Simulation summary

With ωB97X-D3(BJ), we obtain for gaseous SiCl3Br⁺ (doublet, cation of: bromotrichlorosilane) a ∠(Cl–Si–Cl)_max of 117 degrees.